Simulation summary

Within r2SCANh, TaLiRb2O4 (Cmc2_1, no. 36) is found to have a calculated minimum direct band gap of 5.33 eV and a crystal density of 4.76 g/cm³.
Within HSE06, GeSeS (Pmm2, no. 25) is found to have a calculated minimum direct band gap of 0.91 eV.